| Crystal | Symmetry | System | Method | Remark | Substitutional energy [eV] |
|---|---|---|---|---|---|
| B-V2O5 | C2/c | Re substituting for V, 1 in 8 | SCAN+rVV10 | doubtful: it includes the strain energy of another functional's geometry | 3.4 |
| HfS₃ | No. 11 | substitutional Zn impurity at the S site (Zn_S) (site 2 of 3), sublattice concentration 1/24 | rVV10 | - | 0.9 |
| Bi2In2Sb2Te9 | - | Cd substituting for Bi in a sheet, 1 in 4 | vdW-DF-cx | doubtful: it includes the strain energy of another functional's geometry | 0.4 |
| Ir₇Al | No. 225 | substitutional Hg impurity at the Al site (Hg_Al), sublattice concentration 1/4 | r2SCAN meta-GGA | - | 3.7 |
| ZrAu | No. 129 | substitutional In impurity at the Au site (In_Au), sublattice concentration 1/16 | MACE-MPA-0 (machine-learned potential) | - | 0.9 |
| Cu3Au-type TiIr₃ | - | substitutional Y impurity at the Ti site (Y_Ti), sublattice concentration 1/8 | r2SCAN meta-GGA | - | 1.6 |
| HfZr4NbN6 | P3m1 | C substituting for N (site 5 of 6), 1 in 18 | SevenNet-0 (machine-learned potential) | - | 0.9 |
| Rb2OsF2Br4 | C2/m | O substituting for F, 1 in 8 | SevenNet-l3i5 (machine-learned potential) | - | 0.7 |